Simulation summary

Crystal; Space group; Case; Theory; Remark; Substitution energy [eV]
WZrSeTe3; P3m1; Nb substituting for Zr, 1 in 4; PBE+rVV10L; doubtful: it includes the strain energy of another functional's geometry; 1.02
ordered Ga0.5Al0.5As0.5Sb0.5; Pmm2; Ge_Sb, biaxial ε∥ = -3% on (001) ≡ {001}_tet, doping level 1/8; SevenNet-l3i5 (machine-learned potential); -; 0.08
ordered PbHf0.5Ti0.5O3; P4mm; Sb_Pb, 1 in every 8 substituted; r2SCAN+rVV10; doubtful: it includes the strain energy of another functional's geometry; 2.12
ordered AlTe0.25Se0.25S0.5; P3m1; Ge_Al (site 1 of 4), 1 in every 16 substituted; PBE+D3(BJ); -; 1.60